Calculated properties

r2SCAN+rVV10 gives the ordered Ga$_{0.6}$Al$_{0.4}$P$_{0.8}$Sb$_{0.2}$ (0 1 0) surface (Imm2) (slab thickness = 4.0 Å) an ionization energy of 4.85 eV. r2SCAN predicts that the AgCuSb (1 0 0) surface (I4/mmm) (slab thickness = 4.2 Å) has a density of states within about 0.2 eV of the Fermi energy of 0.365 states/eV per atom. HSE06 predicts that the AgCuSn (1 1 0) surface (F$\bar{4}$3m) (slab thickness = 10.7 Å) has a calculated band gap of 0.00 eV. r2SCAN predicts that Ga$_{3}$PtSr (I4mm) has a density of states within about 0.2 eV of the Fermi energy of 0.395 states/eV per atom. r2SCAN+SOC predicts that Ti$_{\mathrm{Hf}}$ in CuHfSn (P6$_{3}$mc) (1/12 substitution) has a density of states within about 0.4 eV of the Fermi energy of 0.369 states/eV per atom. PBEsol predicts that Ag$_{3}$O$_{4}$P (R3c) has a lattice parameter a of 8.387 Å and a unit-cell parameter c of 10.62 Å. r2SCAN-L predicts that Cd$_{\mathrm{Ga}}$ in GaIr$_{3}$Si$_{4}$Y$_{2}$ (P$\bar{4}$m2) (1/4 substitution) has a density of states within about 0.4 eV of the Fermi energy of 0.459 states/eV per atom. PBEsol gives In$_{2}$PdSc (Cmcm) a formation energy from the elements of -0.60 eV/atom.